GAM run on TiNbCo5Al (P4/mmm, no. 123), V_Ti⁰ center, simulation box of 32 atoms finished: DOS near EF (about ±0.4 eV) = 0.745 states/eV per atom, near-EF spin polarization = -58.70 %, total magnetic moment per cell = 7.135 μB, largest local spin magnetic moment μ_spin = 1.318 μB
r2SCAN+D4 run on MgCdHgS3 (Cm, no. 8), V_Hg⁰ center (site 2 of 2), 24-atom supercell, elemental reference states finished: energy of formation = 3.4 eV
GGA-PBEsol run on Na3AlF6 (P2_1/c, no. 14), V_Na⁰ center (8-fold site), 40-atom supercell, elemental reference states finished: energy of formation = 6.5 eV
HISS run on CaSn2S5 (Pmmn, no. 59), 2D sheet, N = 2 layers finished: IP = 7.4 eV
HSE06 run on RhCo (I41/amd) finished: DOS near EF (about ±0.2 eV) = 0.491 states/eV per atom, near-EF spin polarization = -63.60 %, largest local spin magnetic moment μ_spin = 2.245 μB
TASK run on Cs2LiFeCl6, (110)-oriented film, roughly 14 Å in thickness, outermost Cl sites occupied by I finished: largest local spin magnetic moment μ_spin = 4.029 μB
PBEsol+U run on Cs6Fe2O5 (Cm, no. 8) finished: largest local spin magnetic moment μ_spin = 3.593 μB
HSE06 run on BaPdP (I41md), (100) surface, 8.7 Å film (remark: doubtful: it includes the strain energy of another functional's geometry) finished: E_surf = 0.7 J/m2
r²SCAN run on Zr4ZnGaC2 (P-6m2), (11-20) surface, 8.2 Å film finished: E_surf = 1.8 J/m2
r²SCAN run on CmSe2 (P4/nmm, no. 129), Te_Se center (8-fold site), 1 in every 16 substituted finished: ΔE_sub = 0.5 eV
r2SCAN+rVV10 run on ordered W0.5Mo0.5Se1.5Te0.5 (P-6m2, no. 187), Se_W⁰ center, simulation box of 48 atoms finished: mean outward relaxation of the nearest neighbours around the defect = 0.094 angstrom, greatest distance moved by any host atom = 0.156 angstrom
r2SCAN+D3(BJ)-ATM run on La2InGe (Amm2) finished: volume per atom = 30 Å³ per atom
HSE03 run on Mg5Sc3 (Cmmm), Mn substituting for Sc (14-fold site), 1 in 12 (remark: doubtful) finished: total magnetic moment per cell = 4.15 μB
r²SCAN run on Ti3TaPt2Al6 (Imm2), neutral Ti-on-Al antisite (site 4 of 6), 24-atom cell (remark: doubtful: the average over energy may be far from the value at the Fermi level itself, and can even change the other way) finished: DOS near EF (about ±0.4 eV) = 0.671 states/eV per atom
SevenNet-0 (machine-learned potential) run on ordered Hf0.75Ti0.25O2 (P-43m, no. 215), N_O center (3-fold site), 1 in every 16 substituted finished: ΔE_sub = 5.1 eV
HSE12 run on MgTe, (010)-oriented film, roughly 14 Å in thickness, outermost Te sites occupied by Se finished: electron affinity = 3.2 eV
SCAN0 run on ordered Rb1.5K0.5S (P-4m2, no. 115), P_S center, 1 in every 8 substituted finished: theoretical electronic gap between occupied and empty levels = 2.413 eV, total magnetic moment per cell = 1 μB
r2SCAN+rVV10 run on ZrS2, Cl_S center in a sheet, 1 in every 24 substituted (remark: doubtful) finished: workfunction = 5.2 eV
r2SCAN+rVV10 run on CoPt2Cu (R3m, no. 160), (11-20)-oriented surface, 8.0-Å-thick slab finished: DOS near EF (about ±0.2 eV) = 0.700 states/eV per atom, largest local spin magnetic moment μ_spin = 2.209 μB
MACE-MPA-0 (machine-learned potential) run on NbS2 (P-6m2, no. 187), As_S center (site 3 of 4), 1 in every 24 substituted (remark: doubtful: it includes the strain energy of another functional's geometry) finished: ΔE_sub = 2.0 eV
r²SCAN run on Y2CuAl3 (P6_3/mmc, no. 194), (10-10)-oriented surface, 9.5-Å-thick slab finished: DOS near EF (about ±0.2 eV) = 0.687 states/eV per atom
GGA-PBEsol run on LiMnPO4 (Cmcm, no. 63), V_O⁰ center (3-fold site), simulation box of 28 atoms (remark: not the ground state) finished: total magnetic moment per cell = 20 μB, largest local spin magnetic moment μ_spin = 4.288 μB
HSE06 run on ordered Hf1.5Zr0.5N (P-3m1, no. 164), O_N center (next to 6 Hf), 1 in every 12 substituted finished: DOS near EF (about ±0.4 eV) = 0.463 states/eV per atom
r2SCAN+SOC run on Hf5Pt3 (I4/mcm, no. 140) finished: DOS near EF (about ±0.4 eV) = 0.932 states/eV per atom